optB86b-vdW on r2SCAN geometries predicts that solute Co atoms in zirconium carbide ZrC (Fm-3m, #225) (chemical-potential range limited by precipitation of the pure elements or by vacancies forming spontaneously, without other compounds as competing phases) (remark: the same calculation in r2SCAN missed its lab check) has an equilibrium activation energy for diffusion by the C vacancy mechanism, relative to its most stable site (Zr-rich limit) of 1.72 eV and an equilibrium activation energy Q for diffusion via C vacancies in the C-rich limit, measured from its lowest-energy site of 3.73 eV.

PBEsol on r2SCAN geometries predicts that solute Bi atoms in tantalum carbide TaC (Fm-3m, #225) (chemical-potential range limited by precipitation of the pure elements or by vacancies forming spontaneously, without other compounds as competing phases) (remark: the same calculation in r2SCAN missed its lab check; may not be converged with the cell's size; this route is in doubt) has an equilibrium activation energy for diffusion by the C vacancy mechanism, relative to its most stable site (Ta-rich limit) of 6.48 eV and an equilibrium activation energy Q for diffusion via C vacancies in the C-rich limit, measured from its lowest-energy site of 7.76 eV.